ordered W1.5Mo1.5Al (R32), neutral Al-on-Mo antisite defect (AlMo), 32-atom cell, from the pure elements; DFT-r2SCAN; ΔEf: 1.03 eV
La2Pd4Ge3As (P4mm), neutral La vacancy (next to 4 As, 4 Ge and 8 Pd), 30-atom cell, from the pure elements; DFT-PBEsol; ΔEf: 4.62 eV
Nb12Pd3In (Pmmm), neutral Nb-site vacancy (VNb) (site 1 of 5), 32-atom cell, from the pure elements; DFT-HSE06 (remark: doubtful: it includes the strain energy of another functional's geometry); ΔEf: 2.77 eV
In4NAs2Sb (R3m), neutral Sb-on-In antisite (next to 1 As and 3 N), 32-atom cell, from the pure elements; BEEF-vdW (remark: doubtful: it includes the strain energy of another functional's geometry); ΔEf: 0.86 eV
Al3B3P4As2 (P3m1), neutral As-site vacancy (VAs) (4-fold site), 48-atom cell, from the pure elements; DFT-PBEsol; ΔEf: 1.32 eV
ordered Sn0.1875Si0.8125 (Cm), neutral Si-site vacancy (VSi) (site 5 of 13), 32-atom cell, Si-rich; PET-OMat-S (machine-learned potential); ΔEf: 1.67 eV
KTaS5 (P21/c), neutral S interstitial, 56-atom cell, from the pure elements; DFT-r2SCAN; ΔEf: 0.67 eV
AgCu6 (R-3), neutral Cu-on-Ag antisite, 28-atom cell, Cu-rich; DFT (LDA) (remark: doubtful: it includes the strain energy of another functional's geometry); ΔEf: 0.33 eV